| Compound | Case | Functional | Remark | Deformation energy of the surface [eV] | Deformation energy of the adsorbate [eV] | Interaction energy of the deformed adsorbate and surface [eV] | Nonlocal dispersion term of the adsorption energy [eV] |
|---|---|---|---|---|---|---|---|
| Ga2Cl6 adsorbed on the α-cristobalite SiO2 (101) surface (4.9 single silanols nm⁻²) | not dissociated, surface concentration 0.61E14 cm-2 | r²SCAN+rVV10 | partly dissociated, with a bond stretched by over 18% | 0.59 | 1.19 | -2.92 | -0.44 |